First-principles data

Formula  Case  Functional  Remark  Result
H_i defect in amorphous In-Ga-Zn oxide, cation ratio In:Ga:Zn = 2:1:1  mean over samples  HSE  a learned potential made the glass; the activation energy is too high, to judge by measurements  long-range migration barrier from the deepest site (charge +1) 1.36 eV
oxygen vacancy in amorphous In–Ga–O (In:Ga = 1:1)  180-atom supercell, sample 3  HSE  a learned potential made the glass; not checked against measurements; the highest saddle's energy is only estimated; corrected for the glass's own relaxation  long-range migration barrier from the deepest site (charge +2) 1.70 eV
oxygen vacancy point defect in non-crystalline InGaZnO4  168-atom supercell, sample 1  HISS  a learned potential made the glass; not checked against measurements; the highest saddle's energy is only estimated  long-range migration barrier from the deepest site (charge +2) 1.70 eV
missing oxygen atom in amorphous In-Ga-Zn oxide with In, Ga and Zn in the atomic ratio 3:2:1  174-atom supercell, sample 1  r²SCAN  a learned potential made the glass; not checked against measurements  long-range migration barrier from the deepest site (charge +2) 1.25 eV
an O vacancy in amorphous In-Ga-Zn oxide (In:Ga:Zn = 1:2:1)  171-atom sample no. 2  r²SCAN  a learned potential made the glass; not checked against measurements; corrected for the glass's own relaxation  long-range migration barrier from the deepest site (charge +2) 1.27 eV
missing oxygen atom in amorphous In-Ga-Zn oxide with In, Ga and Zn in the atomic ratio 2:3:1  174-atom supercell, sample 5  HISS  a learned potential made the glass; not checked against measurements  long-range migration barrier from the deepest site (charge +2) 1.79 eV
missing oxygen atom in amorphous In-Ga-Zn oxide with In, Ga and Zn in the atomic ratio 1:3:6  154-atom supercell, sample 4  HISS  a learned potential made the glass; not checked against measurements; corrected for the glass's own relaxation  long-range migration barrier from the deepest site (charge +2) 1.46 eV
an O vacancy in amorphous Ga-Zn oxide (Ga:Zn = 1:1)  162-atom sample no. 8  DD-PBE0  a learned potential made the glass; not checked against measurements  long-range migration barrier from the deepest site (charge +2) 2.38 eV
oxygen vacancy in amorphous Ga–Zn–O (Ga:Zn = 1:2)  156-atom supercell, sample 4  HISS  a learned potential made the glass; not checked against measurements; the highest saddle's energy is only estimated  long-range migration barrier from the deepest site (charge +2) 2.05 eV
H_i defect in amorphous In-Zn oxide, cation ratio In:Zn = 5:1  174-atom supercell, sample 2  HSE06 (relaxed in HSE06)  a learned potential made the glass; the activation energy is too high, to judge by measurements  long-range migration barrier from the deepest site (charge +1) 1.15 eV
an O vacancy in amorphous In-Zn oxide (In:Zn = 1:3)  153-atom sample no. 2  HISS  a learned potential made the glass; not checked against measurements; the highest saddle's energy is only estimated  long-range migration barrier from the deepest site (charge +2) 1.89 eV
interstitial H in amorphous In-Ga-Zn oxide (In:Ga:Zn = 1:1:2)  mean over samples  DD-PBE0  a learned potential made the glass; the activation energy is too high, to judge by measurements  long-range migration barrier from the deepest site (charge +1) 1.28 eV
an O vacancy in amorphous In-Ga-Zn oxide (In:Ga:Zn = 4:1:1)  mean over samples  r²SCAN  a learned potential made the glass; not checked against measurements  long-range migration barrier from the deepest site (charge +2) 1.31 eV
H_i defect in amorphous In-Zn oxide, cation ratio In:Zn = 1:2  mean over samples  HISS  a learned potential made the glass; the activation energy is too high, to judge by measurements  long-range migration barrier from the deepest site (charge +1) 1.40 eV
oxygen vacancy in amorphous In–Ga–O (In:Ga = 2:1)  180-atom supercell, sample 7  HSE06 (relaxed in HSE06)  a learned potential made the glass; not checked against measurements; corrected for the glass's own relaxation  long-range migration barrier from the deepest site (charge +2) 1.36 eV
interstitial H in amorphous In-Ga-Zn oxide (In:Ga:Zn = 10:1:1)  177-atom sample no. 6  HISS  a learned potential made the glass; the activation energy is too high, to judge by measurements  long-range migration barrier from the deepest site (charge +1) 1.83 eV
H_i defect in amorphous In-Ga oxide, cation ratio In:Ga = 1:2  180-atom supercell, sample 4  HSE  a learned potential made the glass; the activation energy is too high, to judge by measurements  long-range migration barrier from the deepest site (charge +1) 1.59 eV
interstitial H in amorphous In-Ga oxide (In:Ga = 3:1)  180-atom sample no. 2  HSE  a learned potential made the glass; the activation energy is too high, to judge by measurements  long-range migration barrier from the deepest site (charge +1) 1.25 eV
missing oxygen atom in amorphous In-Ga-Zn oxide with In, Ga and Zn in the atomic ratio 3:1:2  168-atom supercell, sample 7  HISS  a learned potential made the glass; not checked against measurements; the highest saddle's energy is only estimated  long-range migration barrier from the deepest site (charge +2) 1.99 eV
H_i defect in amorphous In-Ga-Zn oxide, cation ratio In:Ga:Zn = 5:1:6  162-atom supercell, sample 6  r²SCAN  a learned potential made the glass; the activation energy is too high, to judge by measurements  long-range migration barrier from the deepest site (charge +1) 1.09 eV
oxygen vacancy in amorphous Ga–Zn–O (Ga:Zn = 2:1)  168-atom supercell, sample 7  r²SCAN  a learned potential made the glass; not checked against measurements; corrected for the glass's own relaxation  long-range migration barrier from the deepest site (charge +2) 1.65 eV
an O vacancy in amorphous In-Zn oxide (In:Zn = 1:5)  150-atom sample no. 4  HISS  a learned potential made the glass; not checked against measurements; the highest saddle's energy is only estimated  long-range migration barrier from the deepest site (charge +2) 1.23 eV
missing oxygen atom in amorphous In-Ga-Zn oxide with In, Ga and Zn in the atomic ratio 1:3:2  168-atom supercell, sample 3  HSE06 (relaxed in HSE06)  a learned potential made the glass; not checked against measurements  long-range migration barrier from the deepest site (charge +2) 1.35 eV
oxygen vacancy in amorphous In–Zn–O (In:Zn = 1:1)  162-atom supercell, sample 3  DD-PBE0  a learned potential made the glass; not checked against measurements  long-range migration barrier from the deepest site (charge +2) 1.04 eV